Calculated properties

Calculations on SrCa2Al4 (Immm) with DFT-r2SCAN yield a second-order elastic constant C11 of 29.7 GPa, a second-order elastic constant C12 of 26.5 GPa, a second-order elastic constant C13 of 27.4 GPa, a second-order elastic constant C22 of 111 GPa, a second-order elastic constant C23 of 20.5 GPa and a second-order elastic constant C33 of 91.2 GPa.
With r2SCAN+rVV10, we obtain for Ba5YS6 (C2/m) a second-order elastic constant C44 of 40.7 GPa, a second-order elastic constant C55 of 41.1 GPa, a second-order elastic constant C66 of 31.1 GPa, a second-order elastic constant C15 of -13.3 GPa, a second-order elastic constant C25 of 14.7 GPa and a second-order elastic constant C35 of 0.3 GPa.
Calculations on KI2 (C2/m) with r2SCAN+rVV10 yield a second-order elastic constant C46 of 0.6 GPa.
Calculations on Sc4GeC2Sb (P-6m2) with DFT-r2SCAN yield a second-order elastic constant C11 of 204 GPa, a second-order elastic constant C12 of 67.8 GPa, a second-order elastic constant C13 of 53.4 GPa, a second-order elastic constant C33 of 212 GPa and a second-order elastic constant C44 of 65.8 GPa.
With DFT-r2SCAN, we obtain for Ti4Ru3Rh (Pmmm) a second-order elastic constant C11 of 394 GPa, a second-order elastic constant C12 of 138 GPa, a second-order elastic constant C13 of 135 GPa, a second-order elastic constant C22 of 357 GPa, a second-order elastic constant C23 of 182 GPa and a second-order elastic constant C33 of 358 GPa.
With DFT-r2SCAN, we obtain for La8Ge5S (I-4) a second-order elastic constant C16 of -4.1 GPa.
Calculations on MgZr2TiC (P4/mmm) with DFT-r2SCAN yield a second-order elastic constant C11 of 280 GPa, a second-order elastic constant C12 of 45.1 GPa, a second-order elastic constant C13 of 61.0 GPa, a second-order elastic constant C33 of 240 GPa, a second-order elastic constant C44 of 84.7 GPa and a second-order elastic constant C66 of 71.0 GPa.
With r2SCAN+U, we obtain for Ba2FePtO6 (R-3m) a second-order elastic constant C11 of 211 GPa, a second-order elastic constant C12 of 85.2 GPa, a second-order elastic constant C13 of 79.7 GPa, a second-order elastic constant C33 of 239 GPa, a second-order elastic constant C44 of 30.8 GPa and a second-order elastic constant C14 of -2.2 GPa.
With DFT-r2SCAN, we obtain for YZnAsS (R-3m) a second-order elastic constant C11 of 110 GPa, a second-order elastic constant C12 of 55.0 GPa, a second-order elastic constant C13 of 57.2 GPa, a second-order elastic constant C33 of 77.7 GPa, a second-order elastic constant C44 of 31.8 GPa and a second-order elastic constant C14 of -8.3 GPa.
With DFT-r2SCAN, we obtain for BaMg4Ga2 (Cmmm) a second-order elastic constant C44 of 39.0 GPa, a second-order elastic constant C55 of 28.4 GPa and a second-order elastic constant C66 of 38.3 GPa.
Calculations on thortveitite-type manganese pyroarsenate with r2SCAN+U yield a second-order elastic constant C46 of 1.7 GPa.
With DFT-r2SCAN, we obtain for La5ZnSi2 (I4/mcm) a second-order elastic constant C11 of 86.4 GPa, a second-order elastic constant C12 of 35.1 GPa, a second-order elastic constant C13 of 32.4 GPa, a second-order elastic constant C33 of 44.9 GPa, a second-order elastic constant C44 of 21.4 GPa and a second-order elastic constant C66 of 22.9 GPa.
Calculations on TiRh4In3 (I4/mmm) with DFT-r2SCAN yield a second-order elastic constant C11 of 262 GPa, a second-order elastic constant C12 of 125 GPa, a second-order elastic constant C13 of 157 GPa, a second-order elastic constant C33 of 226 GPa, a second-order elastic constant C44 of 91.0 GPa and a second-order elastic constant C66 of 99.6 GPa.
With DFT-r2SCAN, we obtain for Ti3NbB4 (Pm) a second-order elastic constant C11 of 446 GPa, a second-order elastic constant C12 of 82.7 GPa, a second-order elastic constant C13 of 119 GPa, a second-order elastic constant C22 of 546 GPa, a second-order elastic constant C23 of 104 GPa and a second-order elastic constant C33 of 458 GPa.
Calculations on AgAuSe2 (C2/m) with DFT-r2SCAN yield a second-order elastic constant C46 of 3.5 GPa.
With DFT-r2SCAN, we obtain for Sb2O2(Se2O5)(SeO3)2 (Pc) a second-order elastic constant C44 of 29.7 GPa, a second-order elastic constant C55 of 42.1 GPa, a second-order elastic constant C66 of 12.6 GPa, a second-order elastic constant C15 of 17.1 GPa, a second-order elastic constant C25 of -10.9 GPa and a second-order elastic constant C35 of -27.2 GPa.
With DFT-r2SCAN, we obtain for ordered W0.2Mo0.8Rh (P4/mmm) a second-order elastic constant C11 of 594 GPa, a second-order elastic constant C12 of 94.5 GPa, a second-order elastic constant C13 of 197 GPa, a second-order elastic constant C33 of 494 GPa, a second-order elastic constant C44 of 194 GPa and a second-order elastic constant C66 of 76.0 GPa.
Calculations on YInS3 (P21/m) with r2SCAN+rVV10 yield a second-order elastic constant C46 of 7.7 GPa.
Calculations on Ba3Zn4Si4 (Immm) with DFT-r2SCAN yield a second-order elastic constant C11 of 122 GPa, a second-order elastic constant C12 of 29.9 GPa, a second-order elastic constant C13 of 32.8 GPa, a second-order elastic constant C22 of 76.5 GPa, a second-order elastic constant C23 of 33.3 GPa and a second-order elastic constant C33 of 109 GPa.
Calculations on Sc8C3O3N (R-3m) with DFT-r2SCAN yield a second-order elastic constant C11 of 338 GPa, a second-order elastic constant C12 of 83.4 GPa, a second-order elastic constant C13 of 74.3 GPa, a second-order elastic constant C33 of 307 GPa, a second-order elastic constant C44 of 108 GPa and a second-order elastic constant C14 of 13.1 GPa.
Calculations on YAg3P2S8 (C2/c) with DFT-r2SCAN yield a second-order elastic constant C46 of -7.8 GPa.
With r2SCAN+rVV10, we obtain for C8H13N3O5 (P2_1) a second-order elastic constant C46 of -0.4 GPa.
With DFT-r2SCAN, we obtain for ScIrPtIn (I-4m2) a second-order elastic constant C11 of 256 GPa, a second-order elastic constant C12 of 128 GPa, a second-order elastic constant C13 of 142 GPa, a second-order elastic constant C33 of 268 GPa, a second-order elastic constant C44 of 96.7 GPa and a second-order elastic constant C66 of 115 GPa.
Calculations on Y3Au3Al8 (C2/m) with DFT-r2SCAN yield a second-order elastic constant C44 of 52.0 GPa, a second-order elastic constant C55 of 35.3 GPa, a second-order elastic constant C66 of 63.5 GPa, a second-order elastic constant C15 of 2.2 GPa, a second-order elastic constant C25 of -11.1 GPa and a second-order elastic constant C35 of 11.3 GPa.